rev-vdW-DF2 predicts that the MoN(PF3) adsorbate on the mixed molybdenum/nitrogen termination of beta-Mo2N(001) (remark: a ligand is bound by another atom than usual) has a nearest-neighbour P_ads–Mo_surf distance of 2.36 Å and an intra-adsorbate Mo–F bond length of 2.28 Å.